First-principles data

Al2 P1 Ti6 in P-62m, no. 189, Al_Ti[0] (14-fold site), 54-atom cell / DFT (LDA) / electronic density of states near the Fermi level (within about 0.4 eV) 0.951 states/eV per atom
As1 Au2 Ba2 Sn1 in P-6m2, no. 187, Zn_As, 1 in 4 / vdW-DF3-opt2 / electronic density of states near the Fermi level (within about 0.4 eV) 0.523 states/eV per atom